DFT results

r²SCAN gives Hf3Pb (P63/mmc) (remark: doubtful: the cell is unstable against strain in DFT) an elastic constant C11 of 81.94 GPa, an elastic constant C12 of 189.0 GPa, an elastic constant C13 of 71.02 GPa, an elastic constant C33 of 204.1 GPa and an elastic constant C44 of 33.32 GPa.